We ran r2SCAN meta-GGA on an O atom (bonded to 2 In and 2 Zn; 3.58 Å from the defect) at interstitial H (charge +1; as a hydroxyl; nearest metals Ga at 2.5 Å, Zn at 2.5 Å, Zn at 2.9 Å, In at 3.1 Å and In at 3.4 Å) in a-InGaZnO4 at a low density of 5.24 g/cm³ (remark: not checked against measurements; a learned potential made the glass; without the cell's charged background, about 0.2 eV higher per unit of positive charge; with the core hole its sign may differ) and found that its initial-state oxygen 1s core-electron binding energy minus its mean value in the film without defects is 0.79 eV and its defect-induced initial-state shift in the O 1s binding energy of the same atom is -0.15 eV.
We ran r2SCAN meta-GGA on an O atom (bonded to 4 In; to 3 In without the defect; 3.47 Å from the defect) at an O vacancy holding one H (charge +1; as H on metal; the missing O was bonded to 4 In; nearest metals In at 2.1 Å, In at 2.1 Å, In at 2.4 Å, In at 2.5 Å and In at 3.6 Å) in In-Zn-O in the amorphous phase (In:Zn at. ratio 1:1) (remark: not checked against measurements; a learned potential made the glass; without the cell's charged background, about 0.2 eV higher per unit of positive charge; with the core hole its sign may differ) and found that its initial-state oxygen 1s core-electron binding energy minus its mean value in the film without defects is -0.25 eV and its defect-induced initial-state shift in the O 1s binding energy of the same atom is 0.00 eV.
We ran r2SCAN meta-GGA on an O atom (bonded to 3 In and 1 Zn; 2.89 Å from the defect) at an O vacancy holding one H (charge +1; as H on metal; the missing O was bonded to 1 In, 1 Ga and 1 Zn; nearest metals Ga at 1.8 Å, In at 2.1 Å, Zn at 2.4 Å, In at 3.2 Å and Zn at 3.3 Å) in a-In–Ga–Zn–O with cation ratio In:Ga:Zn = 4:2:3 (remark: not checked against measurements; a learned potential made the glass; without the cell's charged background, about 0.2 eV higher per unit of positive charge; with the core hole its sign may differ) and found that its initial-state oxygen 1s core-electron binding energy minus its mean value in the film without defects is 0.56 eV and its defect-induced initial-state shift in the O 1s binding energy of the same atom is 0.23 eV.
When an O atom (bonded to 1 Ga and 3 Zn; 3.24 Å from the defect) at an O vacancy (charge +2; the missing O was bonded to 1 Ga and 2 Zn; nearest metals Zn at 2.4 Å, Zn at 2.6 Å, Ga at 2.8 Å, Ga at 3.4 Å and Ga at 3.4 Å) in a-In–Ga–Zn–O with cation ratio In:Ga:Zn = 1:3:2 is calculated with r2SCAN meta-GGA (remark: not checked against measurements; a learned potential made the glass; without the cell's charged background, about 0.2 eV higher per unit of positive charge; with the core hole its sign may differ), the initial-state oxygen 1s core-electron binding energy minus its mean value in the film without defects is 0.52 eV and the defect-induced initial-state shift in the O 1s binding energy of the same atom is -0.03 eV.